Computed values

DFT (r2SCAN) gives HfPtGe (P63mc) a computed energy band gap of 0.4 eV.
DFT (r2SCAN) gives AlCuYLi (F-43m, #216) a cell volume per atom of 17 Å³/atom.
DFT (r2SCAN) predicts that IrRu3Te8 (P2/m, #10) has a volumetric mass density of 8.95 g/cm³, an energy above the convex hull of competing phases of 30 meV/atom, a cohesive energy of the solid of 4.04 eV/atom and a DOS at EF of 0.44 per eV per atom.
hybrid DFT (HSE06) gives SnCdAg2Se4 (Pc, #7) a computed energy band gap of 1.0 eV.
r2SCAN+rVV10 predicts that V2MgSi21O48 (C2, #5) has an elastic shear modulus of 36 GPa and an E of 82 GPa.
r2SCAN+rVV10 predicts that Al2CuAg4F12 (P-1, #2) has a B0 of 73 GPa.
DFT (r2SCAN) gives Sn3GaI5Cl4(0001) (P-3, #147) (remark: about 1.5 eV less on a face of like energy) an E_vac − E_VBM (semilocal DFT) of 7.71 eV and an electron affinity (semilocal DFT) of 5.35 eV.
rev-vdW-DF2 gives IrSiSe3 (R-3, #148) a cell volume per atom of 21 Å³/atom.
DFT (LDA) predicts that NiLa2C(041) (Cmcm, #63) (no spin) has a surface formation energy of 1.1 J/m2.
derived from HSE06, and from the study of self-trapping (r2SCAN+rVV10, with the carrier's self-interaction removed), with any spin-orbit correction predicts that Mg3Zn12GeF32 (C2) has a computed Eg (incl. any SOC shift) − STH level depth of 1.50 eV.
HSE06+D3 gives HgCuAgGeSe4 (I-4, #82) a cell volume per atom of 24 Å³/atom.
DFT (r2SCAN) gives Ir3Te8 (R-3, #148) a volumetric mass density of 9.66 g/cm³, an energy above the convex hull of competing phases of 26 meV/atom, a cohesive energy of the solid of 3.88 eV/atom and a DOS at EF of 0.29 per eV per atom.
DFT (r2SCAN) gives CuLa4Li3O4Te4 (P-42m, #111) a magnetic moment per atom of 0.0 μ_B/atom.
r2SCAN+rVV10 predicts that Na2SiB3 (R-3m, #166) has a magnetic moment per atom of 0.0 μ_B/atom.
hybrid DFT (HSE06) predicts that SnZnCu2Se2S2 (Fmm2, #42) has a computed smallest direct gap of 0.84 eV and a computed band gap in the presence of spin-orbit coupling of 0.81 eV.
DFT (r2SCAN) predicts that Li8Na2O5 (C2/m, #12) has a magnetic moment per atom of 0.0 μ_B/atom.